Calculated properties

crystal	symmetry	case	method	e²qQ/h (⁹¹Zr) [MHz]	net spin within the atom's Voronoi cell [electrons]
monoclinic ZrO2	P2_1/c	Ti_{Zr}–O_{i}, charge +1, spin 1/2, about C1 symmetry, nucleus: Zr with 8 O at 2.05 to 2.78 Å, 2.78 Å from the atom with the most spin	DD-PBE0 on HSE06 geometries	-39.5	-0.004